DFT results

DFT-LDA run on BiSbTe3, two-dimensional structure, untwisted bilayer, Te over a subsurface Te site of the other layer (remark: doubtful) finished: EA = 4.7 eV
DFT (PBEsol) run on W3Mo (P2/m) finished: mean density of states in a window of roughly ±0.4 eV centred on E_F = 0.515 states/eV per atom